First-principles data

| formula | symmetry | theory | result |
|---|---|---|---|
| TiInBi | Fddd, orthorhombic | r²SCAN | electronic density of states N(EF) with SO coupling 0.67 per eV per atom |
| Fe2RhPt | P4/mmm | r²SCAN | electronic density of states N(EF) with SO coupling 0.51 per eV per atom; atomization energy per atom with SOC 5.17 eV per atom |